We ran MACE-MPA-0 (machine-learned potential) on ZrMnSb (space group P4/nmm) (remark: doubtful: it relaxed to a cell whose proportions differ from the given one's by over 8%) and found that its elastic tensor component C44 is 36.87 GPa, its isotropic Poisson ratio (VRH) is 0.312, its longitudinal wave speed cL in a polycrystal is 4.495 km/s, its polycrystalline transverse sound velocity is 2.352 km/s and its elastic-constant Debye temperature TD is 291.6 K.
When Mg₂Fe₃In (space group R-3m) is calculated with PET-OMat-S (machine-learned potential), the elastic tensor component C44 is 44.21 GPa, the isotropic Poisson ratio (VRH) is 0.284, the longitudinal wave speed cL in a polycrystal is 5.023 km/s, the polycrystalline transverse sound velocity is 2.760 km/s and the elastic-constant Debye temperature TD is 361.4 K.
When Hf₃Co₃Cu₄ (space group P3m1) is calculated with PET-OMat-S (machine-learned potential), the elastic tensor component C44 is 31.85 GPa, the isotropic Poisson ratio (VRH) is 0.397, the longitudinal wave speed cL in a polycrystal is 3.678 km/s, the polycrystalline transverse sound velocity is 1.523 km/s and the elastic-constant Debye temperature TD is 208.5 K.
We ran PET-OMat-S (machine-learned potential) on FeRh3Ni3 (space group I4mm) and found that its elastic tensor component C44 is 131.9 GPa, its isotropic Poisson ratio (VRH) is 0.299, its longitudinal wave speed cL in a polycrystal is 5.564 km/s, its polycrystalline transverse sound velocity is 2.980 km/s and its elastic-constant Debye temperature TD is 427.5 K.
When Heusler TiRu2Ga (space group Fm-3m) is calculated with GAM, the elastic tensor component C44 is 130.5 GPa, the isotropic Poisson ratio (VRH) is 0.272, the longitudinal wave speed cL in a polycrystal is 6.103 km/s, the polycrystalline transverse sound velocity is 3.417 km/s and the elastic-constant Debye temperature TD is 467.8 K.
We ran PET-OMat-S (machine-learned potential) on Y₂MnCo₃ (space group R-3m) and found that its elastic tensor component C44 is 31.73 GPa, its isotropic Poisson ratio (VRH) is 0.331, its longitudinal wave speed cL in a polycrystal is 4.602 km/s, its polycrystalline transverse sound velocity is 2.314 km/s and its elastic-constant Debye temperature TD is 309.8 K.
When EuPd₅ (space group F-43m) is calculated with r2SCAN, the elastic tensor component C44 is 48.58 GPa, the maximum site-projected spin moment is 6.643 Bohr magnetons, the isotropic Poisson ratio (VRH) is 0.353, the longitudinal wave speed cL in a polycrystal is 4.164 km/s, the polycrystalline transverse sound velocity is 1.982 km/s and the elastic-constant Debye temperature TD is 255.1 K.
When Ga2AlB2N5 (space group R3m) is calculated with PET-MAD-S 1.6 (machine-learned potential), the elastic tensor component C44 is 120.3 GPa, the isotropic Poisson ratio (VRH) is 0.296, the estimated Vickers hardness (empirical correlation) is 17.13 GPa, the longitudinal wave speed cL in a polycrystal is 9.061 km/s, the polycrystalline transverse sound velocity is 4.874 km/s and the elastic-constant Debye temperature TD is 779.6 K.
We ran PET-OMAD-S (machine-learned potential) on LiMgBN₂ (space group I-4m2) and found that its elastic tensor component C44 is 7.59 GPa, its isotropic Poisson ratio (VRH) is 0.379, its longitudinal wave speed cL in a polycrystal is 7.668 km/s, its polycrystalline transverse sound velocity is 3.388 km/s and its elastic-constant Debye temperature TD is 488.5 K.
We ran r2SCAN on Cu3NbTe4 (space group I-42m) and found that its elastic tensor component C44 is 14.05 GPa, its isotropic Poisson ratio (VRH) is 0.395, its longitudinal wave speed cL in a polycrystal is 3.500 km/s, its polycrystalline transverse sound velocity is 1.456 km/s and its elastic-constant Debye temperature TD is 163.5 K.
When LaPdP (space group P6₃/mmc) is calculated with PET-OMAD-S (machine-learned potential), the elastic tensor component C44 is 41.33 GPa, the isotropic Poisson ratio (VRH) is 0.318, the longitudinal wave speed cL in a polycrystal is 4.756 km/s, the polycrystalline transverse sound velocity is 2.455 km/s and the elastic-constant Debye temperature TD is 299.6 K.
We ran MACE-MPA-0 (machine-learned potential) on Pd₂AgSb (space group P4/mmm) and found that its elastic tensor component C44 is 37.52 GPa, its isotropic Poisson ratio (VRH) is 0.407, its longitudinal wave speed cL in a polycrystal is 3.650 km/s, its polycrystalline transverse sound velocity is 1.447 km/s and its elastic-constant Debye temperature TD is 187.6 K.
When HfFeRhTl (space group F-43m) is calculated with PBEsol, the elastic tensor component C44 is 97.65 GPa, the isotropic Poisson ratio (VRH) is 0.312, the longitudinal wave speed cL in a polycrystal is 4.561 km/s, the polycrystalline transverse sound velocity is 2.385 km/s and the elastic-constant Debye temperature TD is 316.6 K.
We ran PBEsol on ScNi₂Cd (space group Fm-3m) and found that its elastic tensor component C44 is 70.00 GPa and its isotropic Poisson ratio (VRH) is 0.374.
We ran PET-OMat-S+D3(BJ) (machine-learned potential) on ordered Sn₀.₃₇₅Ge₀.₃₁₂₅Si₀.₃₁₂₅ (space group P3m1) and found that its elastic tensor component C44 is 29.66 GPa, its isotropic Poisson ratio (VRH) is 0.204, its estimated Vickers hardness (empirical correlation) is 5.049 GPa, its longitudinal wave speed cL in a polycrystal is 4.344 km/s, its polycrystalline transverse sound velocity is 2.649 km/s and its elastic-constant Debye temperature TD is 292.2 K.
We ran MACE-MPA-0+D3(BJ) (machine-learned potential) on Mg2SnSiN4 (space group I-4) and found that its elastic tensor component C44 is 118.1 GPa, its isotropic Poisson ratio (VRH) is 0.285, its longitudinal wave speed cL in a polycrystal is 7.593 km/s, its polycrystalline transverse sound velocity is 4.163 km/s and its elastic-constant Debye temperature TD is 598.6 K.